We ran transition-state theory on HSE06-D3(BJ)//r2SCAN+rVV10 on the reaction N-H* + MoO2Cl2 → N-MoO2Cl* + HCl at a full inhibitor layer of benzotriazole (bound by benzotriazole + NH2* → C6H4N3* + NH3; 3.4 per nm²) on NH2/NH-terminated amorphous Si3N4 (4.3 NH2/nm², 4.3 NH/nm²) (lateral cell area 1.16 nm², under 10 Pa of gas) (remark: not checked against measurements; a higher saddle may lie on the way; an unconfirmed saddle; its edge-sharing tetrahedra may be unusually reactive; one patch of a glass that a learned potential made; the slab has a lower form; with estimated vibrations) and found that its base-10 logarithm of the unimolecular rate constant from the adsorbed state in s⁻¹ at 400 °C is -0.5.

When the reaction O-H* + WCl5 → O-WCl4* + HCl at a full inhibitor layer of bis(dimethylamino)dimethylsilane (bound by SiMe2(NMe2)2 + H* → SiC4H12N* + C2H7N; 1.8 per nm²) on amorphous Al2O3 with 7.2 OH per nm² (1.11 nm² cell, gas at 10 Pa) is calculated with transition-state theory on optB88-vdW//r2SCAN+rVV10 (remark: not checked against measurements; from a constrained structure, not a true saddle; one patch of a glass that a learned potential made; the slab has a lower form; the top may be a constrained point on the way into the layer; with estimated vibrations), the base-10 logarithm of the unimolecular rate constant from the adsorbed state in s⁻¹ at 400 °C is 9.0.

We ran transition-state theory on HSE06-D3(BJ)//r2SCAN+rVV10 on the reaction O-[C2H6ClSi]* + HfCl4 → O-HfCl3* + [C2H6ClSi]Cl at a full inhibitor layer of dichlorodimethylsilane (bound by SiMe2Cl2 + H* → SiC2H6Cl* + HCl; 2.8 per nm²) on a-SiO2 with a surface OH coverage of 4.1 per nm² (lateral cell area 1.45 nm², under 10 Pa of gas) (remark: not checked against measurements; one patch of a glass that a learned potential made; the slab has a lower form; with estimated vibrations) and found that its base-10 logarithm of the unimolecular rate constant from the adsorbed state in s⁻¹ at 250 °C is -6.7.

When the reaction O-H* + Ru(tmm)(CO)3 → O-Ru(CO)3(tmm·H)* (Ru(tmm)(CO)3 = tricarbonyl(trimethylenemethane)ruthenium) at a full inhibitor layer of ethanol (bound by EtOH + OH* → C2H5O* + H2O; 5.9 per nm²), less one molecule per cell, on a-HfO2 with a surface OH coverage of 6.7 per nm² (lateral cell area 1.19 nm², under 10 Pa of gas) is calculated with transition-state theory on rev-vdW-DF2//r2SCAN+rVV10 (remark: not checked against measurements; from a constrained structure, not a true saddle; one patch of a glass that a learned potential made; with estimated vibrations), the base-10 logarithm of the unimolecular rate constant from the adsorbed state in s⁻¹ at 250 °C is -11.0.

When the reaction [C2F3O2]* + Hf(NMe2)4 → NMe2* + [C2F3O2]Hf(NMe2)3* (Hf(NMe2)4 = tetrakis(dimethylamido)hafnium) at a full inhibitor layer of CF3COOH (bound by CF3COOH → C2O2F3* + ½ H2; 6.3 per nm²), less one molecule per cell, on clean Ru(0001) (lateral cell area 1.57 nm², under 10 Pa of gas) is calculated with transition-state theory on optB88-vdW//r2SCAN+rVV10 (remark: not checked against measurements; from a constrained structure, not a true saddle; the adsorbed precursor is ionized, so this holds only at about one per cell; with estimated vibrations), the base-10 logarithm of the unimolecular rate constant from the adsorbed state in s⁻¹ at 250 °C is -7.4.

We ran transition-state theory on rev-vdW-DF2//r2SCAN+rVV10 on the reaction SiPh(OMe)3 → SiPh(OMe)2* + OMe* (SiPh(OMe)3 = trimethoxy(phenyl)silane) on clean W(110) (lateral cell area 1.13 nm², under 10 Pa of gas) (remark: this method missed its lab check on sticking probabilities; crowded by its periodic images) and found that its base-10 logarithm of the unimolecular rate constant from the adsorbed state in s⁻¹ at 250 °C is 8.1.